Computed values

amorphous 3:1:1 indium-gallium-zinc oxide, In atom (bonded to 3 O and 2 H; to 5 O without the defect; 1.85 Å from the defect) at an O vacancy holding two H (charge 0; as two H on metals; the missing O was bonded to 2 In and 1 Ga; nearest metals In at 1.8 Å, Ga at 2.0 Å, In at 2.9 Å, Zn at 3.1 Å and In at 3.3 Å) | LAK on r²SCAN geometries (remark: such values missed their lab check, which had only other elements; a learned potential made the glass; includes a lasting rearrangement of the glass) | nuclear quadrupole interaction constant C_Q(¹¹⁵In): 370 MHz
a-HfO2-coated a-In2O3, O atom (bonded to 1 H at 0.97 Å and 2 In at 2.08 to 2.19 Å; bonded to the added H; 3.2 Å into the amorphous In2O3 from the interface) at an In vacancy with added 3 H (charge +2; 3.5 Å into the amorphous In2O3 from the interface) in a stack | HSE06 ΔSCF (remark: atoms' shifts narrowly missed their lab check; one small model of the interface; includes a wider rearrangement of the stack) | O 1s XPS peak shift toward higher binding energy from the average position inside the amorphous In2O3 before the defect is introduced: 1.27 eV